Calculated properties

At the MACE-MPA-0 (machine-learned potential) level, Ni8V [I4/mmm, No. 139] shows a bulk modulus of 212 GPa. At the PBEsol level, InAl4As4Bi [R3m, No. 160] shows a bulk modulus of 60 GPa. According to PBEsol, Cu2SrSi2 [Fmmm, No. 69] has a bulk modulus of 94 GPa. At the r2SCAN level, Ag4Mg2EuSr5 [I4/mmm, No. 139] shows a bulk modulus of 27 GPa. According to MACE-MPA-0 (machine-learned potential), Nb2BaO6 [C2/m, No. 12] has a bulk modulus of 76 GPa. According to PBEsol, Zr2BiNaO6 [R3, No. 146] has a bulk modulus of 115 GPa. According to SevenNet-l3i5 (machine-learned potential), AgPtCuAl [Pmmm] has a bulk modulus of 153 GPa. At the SevenNet-0 (machine-learned potential) level, TaV2ZrN4 [P2/m, No. 10] shows a bulk modulus of 259 GPa. According to r2SCAN, SnMg2GeAs4 [I-4, No. 82] has a bulk modulus of 57 GPa. According to PET-OMat-S (machine-learned potential), HgCs2GeS4 [C2, No. 5] has a bulk modulus of 19 GPa. According to PET-OMat-S (machine-learned potential), RuLaGeN [P4/nmm, No. 129] has a bulk modulus of 131 GPa. According to PBEsol, Nb3AsN [Pm-3m] has a bulk modulus of 223 GPa. According to PBEsol, SnHgCuAgS4 [I-4, No. 82] has a bulk modulus of 68 GPa. According to PET-MAD-S 1.6 (machine-learned potential), La6AsP2Sb3 [C2/m, No. 12] has a bulk modulus of 54 GPa. At the r2SCAN level, Al3NPAs [Imm2, No. 44] shows a bulk modulus of 107 GPa. According to PBEsol, SnTl2HgI4 [C2/m, No. 12] has a bulk modulus of 17 GPa. According to PET-OMat-S (machine-learned potential), HfLaMg6 [P4/mmm, No. 123] has a bulk modulus of 40 GPa. According to SevenNet-l3i5+D3(BJ) (machine-learned potential), Cd2YAsO6 [R3, No. 146] has a bulk modulus of 154 GPa. According to SevenNet-0 (machine-learned potential), Au4CuIn [P3m1] has a bulk modulus of 99 GPa. According to PBEsol, Zn2MgSe3 [P-3m1, No. 164] has a bulk modulus of 76 GPa. According to PBEsol, SnRuHf [F-43m, No. 216] has a bulk modulus of 145 GPa. According to HSE06, LaPtAl3 [I4mm] has a bulk modulus of 97 GPa. According to r2SCAN, Ga2MgTeSe3 [P1, No. 1] has a bulk modulus of 36 GPa. According to PBEsol, Ga2AgZr [P4/mmm, No. 123] has a bulk modulus of 118 GPa. According to PBEsol, Ga3GdO6 [R3, No. 146] has a bulk modulus of 174 GPa. According to MACE-MPA-0 (machine-learned potential), V2Cs2TeSSe4 [P1, No. 1] has a bulk modulus of 10 GPa. According to PET-OMat-S (machine-learned potential), InMn2Ge [I4mm, No. 107] has a bulk modulus of 73 GPa. According to PBEsol+D3(BJ), Cd3MgSeTe3 [P3m1, No. 156] has a bulk modulus of 47 GPa. According to PBEsol, CaZnSi2N4 [I-4] has a bulk modulus of 161 GPa. At the PBEsol level, Sn2Al3ZnCa3 [P-62m, No. 189] shows a bulk modulus of 55 GPa. At the SevenNet-0 (machine-learned potential) level, HgNaCsF6 [P312, No. 149] (remark: doubtful: the cell is unstable against strain in DFT) shows a bulk modulus of 16 GPa. According to r2SCAN, SnMnNa2S4 [I-4, No. 82] has a bulk modulus of 29 GPa.